r²SCAN+rVV10 run on Sc2O3 in non-crystalline form, one H2 molecule, at one cell's bottleneck, in a ring of 4 Sc and 4 O atoms, centred 1.4 Å from the nearest atom of the undisturbed glass, closest contact H to O 1.59 Å (remark: not checked against measurements; a learned potential made the glass; bonds of the glass change; for the intact gas, which may also react with the glass; a lower path may be missing) finished: overall permeation barrier along the optimal minimum-energy path (MEP) through the glass, referenced to the isolated gas species = 2.02 eV, migration energy Em (deepest site to the peak of the lowest-barrier path across the glass) = 1.89 eV, zero-point energy correction to the permeation barrier = 0.20 eV
r²SCAN on r²SCAN+rVV10 geometries run on methylated silica glass (SiCOH) with equal numbers of methyl groups and Si atoms (simulation cell Si22C22O33H66), one Kr atom, single-cell bottleneck, center-to-nearest-atom distance 1.68 Å in the pristine glass, closest approach 2.78 Å between Kr and H (remark: not checked against measurements; the glass is a bond-switching model; what the saddle joins is unconfirmed; the top is approximate, as no saddle converged) finished: overall permeation barrier along the optimal minimum-energy path (MEP) through the glass, referenced to the isolated gas species = 0.58 eV, migration energy Em (deepest site to the peak of the lowest-barrier path across the glass) = 0.62 eV
r²SCAN+rVV10 run on amorphous SiOₓ with x = 1.5 (modelled as Si44O66), one Ar atom, at one cell's bottleneck, in a ring of 8 Si and 7 O atoms, centred 2.11 Å from the nearest atom of the undisturbed glass, closest contact Ar to O 2.58 Å (remark: not checked against measurements; the glass is a bond-switching model) finished: overall permeation barrier along the optimal minimum-energy path (MEP) through the glass, referenced to the isolated gas species = 1.14 eV, migration energy Em (deepest site to the peak of the lowest-barrier path across the glass) = 1.40 eV, zero-point energy correction to the permeation barrier = 0.03 eV
rev-vdW-DF2 on r²SCAN+rVV10 geometries run on Ga2O3 in non-crystalline form, one Ne atom, at one cell's bottleneck, in a ring of 5 Ga and 5 O atoms, centred 1.52 Å from the nearest atom of the undisturbed glass, closest contact Ne to O 2.22 Å (remark: not checked against measurements; a learned potential made the glass; bonds of the glass change) finished: overall permeation barrier along the optimal minimum-energy path (MEP) through the glass, referenced to the isolated gas species = 2.69 eV, migration energy Em (deepest site to the peak of the lowest-barrier path across the glass) = 2.66 eV
r²SCAN+rVV10 run on HfAl2O5 in non-crystalline form, one Kr atom, at one cell's bottleneck, in a ring of 1 Al, 4 Hf and 5 O atoms, centred 1.61 Å from the nearest atom of the undisturbed glass, closest contact Kr to Al 2.43 Å (remark: not checked against measurements; a learned potential made the glass; bonds of the glass change; a lower path may be missing) finished: overall permeation barrier along the optimal minimum-energy path (MEP) through the glass, referenced to the isolated gas species = 7.59 eV, migration energy Em (deepest site to the peak of the lowest-barrier path across the glass) = 5.86 eV, zero-point energy correction to the permeation barrier = 0.03 eV
PBE0-D3(BJ) on r²SCAN+rVV10 geometries run on GeO2 in non-crystalline form, one triplet O2 molecule (remark: not checked against measurements; a learned potential made the glass; the search can miss sites where the gas takes an electron or reacts; in some cells the barrier is only a lower bound for its path) finished: gas permeation barrier, taken as the maximum insertion energy along the easiest path through the glass with respect to the free gas (median of 5 supercells) = 0.62 eV, median migration energy Em of 5 model cells (deepest site to the peak of the lowest-barrier path across the glass) = 0.82 eV
r²SCAN+rVV10 run on SnO2 in non-crystalline form, one Ar atom, single-cell bottleneck, center-to-nearest-atom distance 1.53 Å in the pristine glass, closest approach 2.51 Å between Ar and O (remark: not checked against measurements; a learned potential made the glass; bonds of the glass change; what the saddle joins is unconfirmed; a lower path may be missing; the top is approximate, as no saddle converged) finished: overall permeation barrier along the optimal minimum-energy path (MEP) through the glass, referenced to the isolated gas species = 5.36 eV, migration energy Em (deepest site to the peak of the lowest-barrier path across the glass) = 3.22 eV, zero-point energy correction to the permeation barrier = 0.03 eV
rev-vdW-DF2 on r²SCAN+rVV10 geometries run on TiSi2O6 in non-crystalline form, one N2 molecule, at one cell's bottleneck, in a ring of 3 Ti, 3 Si and 6 O atoms, centred 2.08 Å from the nearest atom of the undisturbed glass, closest contact N to O 2.59 Å (remark: not checked against measurements; a learned potential made the glass) finished: overall permeation barrier along the optimal minimum-energy path (MEP) through the glass, referenced to the isolated gas species = 1.30 eV, migration energy Em (deepest site to the peak of the lowest-barrier path across the glass) = 1.58 eV
r²SCAN on r²SCAN+rVV10 geometries run on amorphous GeS2, one CO2 molecule, at one cell's bottleneck, centred 2.67 Å from the nearest atom of the undisturbed glass, closest contact C to S 2.88 Å (remark: not checked against measurements; a learned potential made the glass) finished: overall permeation barrier along the optimal minimum-energy path (MEP) through the glass, referenced to the isolated gas species = 0.60 eV, migration energy Em (deepest site to the peak of the lowest-barrier path across the glass) = 0.58 eV
PBE0-D3(BJ) on r²SCAN+rVV10 geometries run on InGaZnO4 in non-crystalline form, one N2 molecule (remark: not checked against measurements; a learned potential made the glass; in some cells the gas reacts beyond the saddle, or the gas is partly an ion, which semilocal DFT favours, or a lower path may be missing, or what the saddle joins is unconfirmed, or the barrier is only a lower bound for its path, or one of the path's saddles is unconfirmed, so the barrier may be too low) finished: gas permeation barrier, taken as the maximum insertion energy along the easiest path through the glass with respect to the free gas (median of 5 supercells) = 4.12 eV, median migration energy Em of 5 model cells (deepest site to the peak of the lowest-barrier path across the glass) = 2.86 eV
rev-vdW-DF2 on r²SCAN+rVV10 geometries run on amorphous SiO2 network averaging 1/6 OH group per Si atom (model stoichiometry Si36O75H6), one CO2 molecule, at one cell's bottleneck, in a ring of 11 Si and 11 O atoms, centred 1.91 Å from the nearest atom of the undisturbed glass, closest contact O to H 2.18 Å (remark: not checked against measurements; the glass is a bond-switching model) finished: overall permeation barrier along the optimal minimum-energy path (MEP) through the glass, referenced to the isolated gas species = 1.15 eV, migration energy Em (deepest site to the peak of the lowest-barrier path across the glass) = 1.46 eV
rev-vdW-DF2 on r²SCAN+rVV10 geometries run on a-SiO_x with x = 1.75 (simulation cell: Si40O70), one N2 molecule (remark: not checked against measurements; the glass is a bond-switching model) finished: gas permeation barrier, taken as the maximum insertion energy along the easiest path through the glass with respect to the free gas (median of 5 supercells) = 1.07 eV, median migration energy Em of 5 model cells (deepest site to the peak of the lowest-barrier path across the glass) = 1.39 eV
PBE0-D3(BJ) on r²SCAN+rVV10 geometries run on amorphous As2Se3, one triplet O2 molecule (remark: not checked against measurements; a learned potential made the glass; the search can miss sites where the gas takes an electron or reacts; in some cells a lower path may be missing, or the top is approximate, as no saddle converged, or what the saddle joins is unconfirmed, or the barrier is only a lower bound for its path, or one of the path's saddles is unconfirmed, so the barrier may be too low) finished: gas permeation barrier, taken as the maximum insertion energy along the easiest path through the glass with respect to the free gas (median of 5 supercells) = 0.79 eV, median migration energy Em of 5 model cells (deepest site to the peak of the lowest-barrier path across the glass) = 0.86 eV